The Mo_Ga defect in gallium monoarsenide (charge -1, atom: Mo with 4 As at 2.43 to 2.44 Å, part of the defect) was studied in PBEsol ΔSCF on r2SCAN geometries (remark: such values missed their lab check, which had only other elements; one k-point can split like atoms by about 0.3 eV; less sure, as charge may have moved towards the hole), where its core-level Mo 3d binding-energy shift (relative to interstitial Mo at charge 0) equals -0.32 eV.
Within PBEsol ΔSCF on r2SCAN geometries, a Ta_Mo-Cl_S pair in 2H-molybdenum(IV) sulfide (P6_3/mmc) (2H polytype, at the measured lattice, charge 0, atom: Mo with 5 S at 2.39 to 2.41 Å and 1 Cl at 2.47 Å, 2.5 Å from the defect) (remark: such values missed their lab check, which had only other elements) is found to have a core-level Mo 3d binding-energy shift (relative to the perfect crystal) of 0.10 eV.